First-principles data

Q: What does PET-MAD-S 1.6 (machine-learned potential) give for CsRbAu$_2$ (space group P4/mmm)?
A: The CsAu–RbAu mixing energy (Pm-3m endmembers as reference) is 6.446 meV per atom.